SnSr2SbS5 (#36) | r2SCAN+rVV10 | Sr 4d PDOS at E_F (states/eV/Sr atom): 0.056 | Sn 5s PDOS at E_F (states/eV/Sn atom): 0.16 | Sn 5p PDOS at E_F (states/eV/Sn atom): 0.091 | Sb 5s PDOS at E_F (states/eV/Sb atom): 0.005 | Sb 5p PDOS at E_F (states/eV/Sb atom): 0.69 | S 3p PDOS at E_F (states/eV/S atom): 0.10
Sr2SeBr2F (Ibam) | r2SCAN+rVV10 | Sr 4d PDOS at E_F (states/eV/Sr atom): 0.043 | Se 4p PDOS at E_F (states/eV/Se atom): 0.91 | Br 4p PDOS at E_F (states/eV/Br atom): 0.008 | F 2p PDOS at E_F (states/eV/F atom): 0.002
ordered Mg0.2Zn0.8Au (#123) | r²SCAN | Au 5d PDOS at E_F (states/eV/Au atom): 0.050 | Zn 3d PDOS at E_F (states/eV/Zn atom): 0.004
Ir2Y3Si4 (#12) | r²SCAN | Y 4d PDOS at E_F (states/eV/Y atom): 0.75 | Ir 5d PDOS at E_F (states/eV/Ir atom): 0.43 | Si 3p PDOS at E_F (states/eV/Si atom): 0.31
AuPdHf4 (#123) | r²SCAN | Hf 5d PDOS at E_F (states/eV/Hf atom): 0.63 | Pd 4d PDOS at E_F (states/eV/Pd atom): 0.33 | Au 5d PDOS at E_F (states/eV/Au atom): 0.11
SnPt4La2Ge3 (#115) | r²SCAN | Ge 4p PDOS at E_F (states/eV/Ge atom): 0.48
MoPd3Pt12 (P4/mmm) | r²SCAN | Mo 4d PDOS at E_F (states/eV/Mo atom): 1.38 | Pd 4d PDOS at E_F (states/eV/Pd atom): 1.40 | Pt 5d PDOS at E_F (states/eV/Pt atom): 1.28
Ga2Au4Mg3 (#12) | r²SCAN | Au 5d PDOS at E_F (states/eV/Au atom): 0.059 | Ga 4s PDOS at E_F (states/eV/Ga atom): 0.084 | Ga 4p PDOS at E_F (states/eV/Ga atom): 0.43
La8GeSe3S4 (#166) | r2SCAN+rVV10 | La 5d PDOS at E_F (states/eV/La atom): 0.65 | La 4f PDOS at E_F (states/eV/La atom): 0.15 | Ge 4s PDOS at E_F (states/eV/Ge atom): 0.001 | Ge 4p PDOS at E_F (states/eV/Ge atom): 0.18 | Se 4p PDOS at E_F (states/eV/Se atom): 0.062 | S 3p PDOS at E_F (states/eV/S atom): 0.049
In8Cu4Ca (#139) | r²SCAN | Ca 3d PDOS at E_F (states/eV/Ca atom): 0.26 | Cu 3d PDOS at E_F (states/eV/Cu atom): 0.088 | In 5s PDOS at E_F (states/eV/In atom): 0.12 | In 5p PDOS at E_F (states/eV/In atom): 0.25
Y6C2OSe3 (#12) | r²SCAN | Y 4d PDOS at E_F (states/eV/Y atom): 0.56 | C 2p PDOS at E_F (states/eV/C atom): 0.078 | O 2p PDOS at E_F (states/eV/O atom): 0.047 | Se 4p PDOS at E_F (states/eV/Se atom): 0.067
Ti4CAs2N (#164) | r²SCAN | Ti 3d PDOS at E_F (states/eV/Ti atom): 0.79 | C 2p PDOS at E_F (states/eV/C atom): 0.073 | As 4s PDOS at E_F (states/eV/As atom): 0.011 | As 4p PDOS at E_F (states/eV/As atom): 0.29 | N 2p PDOS at E_F (states/eV/N atom): 0.053
Ba2Mg5Zn12 (R-3m) | r²SCAN | Ba 5d PDOS at E_F (states/eV/Ba atom): 0.86 | Zn 3d PDOS at E_F (states/eV/Zn atom): 0.004
AlZnPt2 (#139) | r²SCAN | Pt 5d PDOS at E_F (states/eV/Pt atom): 0.15 | Zn 3d PDOS at E_F (states/eV/Zn atom): 0.007 | Al 3p PDOS at E_F (states/eV/Al atom): 0.26
VInI4 (#12) | r2SCAN+U+rVV10 | In 5s PDOS at E_F (states/eV/In atom): 0.59 | In 5p PDOS at E_F (states/eV/In atom): 0.010 | V 3d PDOS at E_F (states/eV/V atom): 0.10 | I 5p PDOS at E_F (states/eV/I atom): 0.18
η-Ni2Ti4N | r²SCAN | Ti 3d PDOS at E_F (states/eV/Ti atom): 0.98 | Ni 3d PDOS at E_F (states/eV/Ni atom): 0.54 | N 2p PDOS at E_F (states/eV/N atom): 0.020